Calculated properties

We ran r²SCAN ΔSCF on r²SCAN+rVV10 geometries on a C atom (bonded to 3 H and N; one of 6 alike) of intact adsorbed SiH(NMe2)3 on bare (-111) surface of monoclinic HfO2 (coverage 0.76 per nm²) (remark: its lab check passed, but had no case like this) and found that its BE(C 1s) relative to E_vac of the surface prior to adsorption (single-line experimental calibration) is 290.78 eV.